First-principles data

HSE06 ΔSCF on r2SCAN+rVV10 geometries gives a C atom (in C6H18N3Zr; bonded to 3 H and N; one of 6 alike) of the adsorbed product of the step O-H* + Zr(NMe2)4 → O-Zr(NMe2)3* + HNMe2 on hydroxylated monoclinic HfO2(-111), with 2.3 terminal OH and 2.3 bridging OH per nm² (coverage 0.76 per nm²) (remark: not checked against measurements; the product may have lower forms) a C 1s XPS binding-energy shift referenced to the 8-atom mean for C bonded to 3 H and N in gaseous Zr[N(CH3)2]4 of -0.18 eV.
r2SCAN ΔSCF on r2SCAN+rVV10 geometries gives a C atom (in C4H10AlO3; bonded to 2 H, O and C) of the adsorbed product of the step O-AlEt2* + O3 → O-AlEt(OOOEt)* (earlier: AlEt3 monomer binds at O-H and loses Et as C2H6) on (101) surface of α-cristobalite SiO₂ with a single-silanol density of 4.9 nm⁻² (coverage 0.61 per nm²) (remark: not checked against measurements; the product may have lower forms) a shift in carbon 1s binding energy from that of carbon bonded to 3 H and one C in the gas-phase AlEt3 monomer of 1.03 eV, a C 1s initial-state shift with respect to C bound to 3 H and C in the gas-phase AlEt3 molecule of 1.83 eV and a carbon 1s shift, final-state (screening) part, relative to C bonded to 3 H and C in gaseous triethylaluminum of -0.80 eV.